Cu$_{2}$InGaO$_{4}$ (space group Imm2, No. 44), S$_{O}$ (site 4 of 4), 1 out of 16
functional: PBEsol0
calculated widest gap near the Fermi level: 2.648 eV
calculated gap between filled and empty levels: 2.648 eV

Mo$_{2}$SeS$_{3}$, nanosheet
functional: sX-LDA
remark: doubtful
electron affinity: 4.52 eV

Ti2Te5Se (space group Pm)
functional: rev-vdW-DF2
calculated band gap: 0.00 eV

BaMgAg(100) surface (space group I4/mmm, No. 139), film 11.8 angstroms in thickness
functional: PBEsol+D3(BJ)
work function: 2.91 eV